Computed values

With rev-vdW-DF2, we obtain for the band of the umbrella of CH3 bonded to Si (3 modes per cell) at the reacting site after the step Hf-O-H* + SiMe3(NMe2) → Hf-O-SiMe3* + HNMe2 (earlier: HfCl4 binds at O-H and loses Cl as HCl, then H2O replaces the grafted group's Cl with OH, releasing HCl (three times)) on Q³ α-cristobalite SiO2(101) surface (4.9 SiOH nm⁻²) (1.6 nm² cell) (remark: not checked against measurements; another conformer than in r2SCAN+rVV10; the product may have lower forms) an IR intensity per cell with the field normal to the surface of 40 km/mol.